| compound | system | method | remark | highest occupied state of the slab's upper half relative to the vacuum level [eV] | lowest empty level of the top half of the slab, measured from vacuum [eV] |
|---|---|---|---|---|---|
| surface obtained from bare rutile GeO₂(110) by removing 3.7 O per nm² and incorporating 2 Br for every O lost | A = 1.07 nm² per surface cell | r²SCAN+rVV10 | a rebuilt layer, which a real surface needn't reach; sensitive to the slab's thickness; this coverage is unstable against its neighbours, or a lower structure was missed | -7.20 | -5.32 |
| diamond(111), with one H on each top C atom, after adsorbing 6.8 HF per nm² | 0.88 nm² cell | r²SCAN+rVV10 | a rebuilt layer, which a real surface needn't reach; this method missed its lab check on level shifts | -4.79 | -1.04 |